Simulation summary

Calculations on the band of the O-H stretch of OH bonded to Hf and Si (one mode per cell) at the reacting site before the step Hf-O-H* + TiCl4 → Hf-O-TiCl3* + HCl (earlier: HfCl4 binds at O-H and loses Cl as HCl, then H2O replaces the grafted group's Cl with OH, releasing HCl (three times)) on α-cristobalite SiO2(101) with 4.9 single silanols per nm² (1.6 nm² cell) with DFT-PBEsol (remark: such values missed their lab check in r2SCAN+rVV10) yield a band position (harmonic approximation) of 3541 cm⁻¹.